{"compound": "SrGaS₃", "space_group": "C2/c", "method": "r2SCAN meta-GGA", "magnetic moment per atom [μ_B/atom]": 0.00}
{"compound": "Cu₃SnO₅", "space_group": "P2₁", "method": "r2SCAN+rVV10", "mean atomic volume [Å^3/atom]": 10.7}
{"compound": "GeW₂O₇", "space_group": "P1̄", "method": "r2SCAN meta-GGA", "mean atomic volume [Å^3/atom]": 10.7}
{"compound": "LiMg5Ni2O8", "space_group": "Immm", "method": "r2SCAN+U", "largest site-resolved magnetic moment [Bohr magnetons]": 1.69, "magnetic polarization J [T]": 0.24, "energy advantage of parallel spin alignment over the best alternative arrangement [meV per magnetic atom]": 3}